Crystal, Space group, Theory, Result
WNiP2, P63/mmc, r2SCAN meta-GGA, "single-axis rms displacement u_rms (W, 298 K) 0.054 Å; single-axis rms displacement u_rms (Ni, 298 K) 0.070 Å; single-axis rms displacement u_rms (P, 298 K) 0.061 Å"
BaCa2F6, C2/m, r2SCAN meta-GGA, "single-axis rms displacement u_rms (Ba, 298 K) 0.123 Å; single-axis rms displacement u_rms (Ca, 298 K) 0.106 Å; single-axis rms displacement u_rms (F, 298 K) 0.153 Å"
CdSb₂O₆, P3̄1m, r2SCAN meta-GGA, "single-axis rms displacement u_rms (Cd, 298 K) 0.082 Å; single-axis rms displacement u_rms (Sb, 298 K) 0.064 Å; single-axis rms displacement u_rms (O, 298 K) 0.081 Å"
alpha-P3N5, C2/c, r2SCAN meta-GGA, "single-axis rms displacement u_rms (P, 298 K) 0.057 Å; single-axis rms displacement u_rms (N, 298 K) 0.089 Å"
post-perovskite MgGeO₃, -, r2SCAN meta-GGA, "single-axis rms displacement u_rms (Mg, 298 K) 0.109 Å; single-axis rms displacement u_rms (Ge, 298 K) 0.057 Å; single-axis rms displacement u_rms (O, 298 K) 0.067 Å"
La₂CrSbO₇, Imma, r2SCAN+U, "single-axis rms displacement u_rms (La, 298 K) 0.079 Å; single-axis rms displacement u_rms (Cr, 298 K) 0.059 Å; single-axis rms displacement u_rms (Sb, 298 K) 0.051 Å; single-axis rms displacement u_rms (O, 298 K) 0.075 Å"
AuRhS₂, C2/c, r2SCAN meta-GGA, "single-axis rms displacement u_rms (Au, 298 K) 0.106 Å; single-axis rms displacement u_rms (Rh, 298 K) 0.063 Å; single-axis rms displacement u_rms (S, 298 K) 0.072 Å"
ZnBeTe₂, P4̄m2, r2SCAN+rVV10, "single-axis rms displacement u_rms (Zn, 298 K) 0.110 Å; single-axis rms displacement u_rms (Be, 298 K) 0.110 Å; single-axis rms displacement u_rms (Te, 298 K) 0.093 Å"
SrSn(PO₄)₂, C2/c, r2SCAN meta-GGA, "single-axis rms displacement u_rms (Sr, 298 K) 0.094 Å; single-axis rms displacement u_rms (Sn, 298 K) 0.067 Å; single-axis rms displacement u_rms (P, 298 K) 0.070 Å; single-axis rms displacement u_rms (O, 298 K) 0.095 Å"
Sr₂ZnAsP, Cmc2₁, r2SCAN+rVV10, "single-axis rms displacement u_rms (Sr, 298 K) 0.105 Å; single-axis rms displacement u_rms (Zn, 298 K) 0.131 Å; single-axis rms displacement u_rms (As, 298 K) 0.099 Å; single-axis rms displacement u_rms (P, 298 K) 0.097 Å"
Gd₃CuSiS₇, P6₃, r2SCAN meta-GGA, "single-axis rms displacement u_rms (Gd, 298 K) 0.085 Å; single-axis rms displacement u_rms (Cu, 298 K) 0.104 Å; single-axis rms displacement u_rms (Si, 298 K) 0.079 Å; single-axis rms displacement u_rms (S, 298 K) 0.086 Å"
Mn₂Ge₃O₈, C2/m, r2SCAN+U, "single-axis rms displacement u_rms (Mn, 298 K) 0.075 Å; single-axis rms displacement u_rms (Ge, 298 K) 0.061 Å; single-axis rms displacement u_rms (O, 298 K) 0.073 Å"